Computed values

According to PBEsol, copper (Fm-3m, cubic) has a density of states N(E) averaged over approximately E<sub>F</sub> ± 0.4 eV of 0.311 states/eV per atom.